Computed values

Calculations on F on O's site next to S on O's site in monoclinic HfO2 (space group P21/c) (charge 0, spin 1/2, on the O site with 3 Hf at a mean 2.08 Å and the O site with 3 Hf at a mean 2.08 Å, about C1 symmetry, nucleus: Hf with 7 O at 2.05 to 2.27 Å, 3.49 Å from the atom with the most spin) with DD-PBE0 on HSE06 geometries (remark: this charge is never the stable one) yield a net spin within the atom's Voronoi cell of 0.012 electrons. With PBEsol at r²SCAN's lattice, we obtain for Mg on C's site next to O on C's site in C (space group Fd-3m) (charge -2, Cs symmetry, atom: the defect's O, with 2 C and 1 Mg as neighbours) an ωE (stiffest axis, all other atoms clamped) of 957 1/cm.